crystal & case & method & remark & change in atomic-sphere s occupancy Δn$_{s}$ (same atom, with the defect minus without) \\
\hline
amorphous InGaZnO4 (cooled at 3 K/ps) & Zn atom (with a share of the trapped electrons; neighbours O at 1.95, 1.96 and 2.10 Å; nearest metal In at 2.49 Å; 3.08 Å from the defect) at interstitial H (charge -1; as a hydroxyl; nearest metals Ga at 2.3 Å, Zn at 2.5 Å, Zn at 2.6 Å, In at 3.0 Å and Zn at 3.1 Å) & r2SCAN & a learned potential made the glass; it may ionize in a larger cell; metals trap two of the electrons, and in HSE06 such forms are almost never as stable as charge +1 & 0.06 \\